Computed values

- AlIn3SbTe3 in Immm: r2SCAN density ρ 6.392 g/cm³, mean nearest-neighbour (NN) spacing 2.954 Å, cell parameter a 6.091 Å, cell length b 6.161 Å, c-axis length 12.13 Å, average distance between In and its 6 nearest neighbours 3.073 Å
- Cr12Sn3Si in Fm-3: r2SCAN density ρ 8.085 g/cm³, cell parameter a 9.391 Å, average distance between Si and its 12 nearest neighbours 2.513 Å, average distance between Sn and its 12 nearest neighbours 2.664 Å
- BaSr5N3H3 in P31m: PBEsol density ρ 4.411 g/cm³, mean nearest-neighbour (NN) spacing 2.581 Å, cell parameter a 6.442 Å, c-axis length 6.500 Å, average distance between Ba and its 6 nearest neighbours 2.784 Å, average distance between Sr and its 6 nearest neighbours 2.684 Å
- Cu2GaBS4 in Ama2: r2SCAN density ρ 4.264 g/cm³, mean nearest-neighbour (NN) spacing 2.062 Å, cell parameter a 7.261 Å, cell length b 7.290 Å, c-axis length 9.884 Å, avg. NN distance (S) 1.966 Å